First-principles data

Q: What does r2SCAN give for the (101) surface of FePtSi (space group Pnma)?
A: The work function is 4.77 eV.

Q: What does r2SCAN give for the (112) surface of Rb3K11(Se3)(PO4)4 (space group P1) (remark: perhaps lowered by a distortion)?
A: The surface energy is 0.29 J/m².

Task: estimate the r2SCAN+rVV10 result for CuHfTaTe₅ (space group P-1, No. 2).
Answer: density 7.34 g/cm³, energy above competing phases 59 meV/atom, cohesive energy 4.48 eV/atom and states at Fermi level 0.18 per eV per atom

Q: What does r2SCAN+rVV10 give for LaSbTe₃ (space group P2₁/m, No. 11)?
A: The density is 6.56 g/cm³, the energy above competing phases is 37 meV/atom, the cohesive energy is 3.90 eV/atom and the states at Fermi level is 0.21 per eV per atom.

Task: estimate the r2SCAN+rVV10 result for FeGa₂S₅ (space group Pmn2₁, No. 31).
Answer: volume 18.7 Å³ per atom

Task: estimate the r2SCAN+U result for Zn₃Mn₅O₈ (space group P6₃mc, No. 186).
Answer: shear modulus 31 GPa and Young's modulus 85 GPa

Q: What does r2SCAN+rVV10 give for NiSe₄ (space group P1, No. 1) (remark: the magnetic order is undecided)?
A: The net moment is 0.03 μB per atom.

Task: estimate the r2SCAN result for Y₃Si₆N₁₁ (space group P4bm, No. 100).
Answer: density 4.12 g/cm³, energy above competing phases -44 meV/atom and cohesive energy 6.19 eV/atom